| Crystal | Case | Functional | Ground-state Bader charge of Cu [e] | q_Bader(Cu) with the core hole (hole charge included) [e] |
|---|---|---|---|---|
| adsorbate-free Cu (111) facet | surface Cu atom (bonded to 9 Cu, and to O of the adsorbate; 0.1 Å above the adsorbate-free surface's top heavy atom) beside intact adsorbed acetylacetone (enol), at a coverage of 1.14/nm² | r2SCAN on r2SCAN+rVV10 geometries | 0.13 | 0.62 |